Calculated properties

crystal	space group	theory	mean nearest-neighbour (NN) distance of aluminum for a coordination number of 3 [Å]	mean nearest-neighbour (NN) distance of indium for a coordination number of 3 [Å]
monoclinic Sr₄AlIn₃	No. 6	r2SCAN	2.931	3.015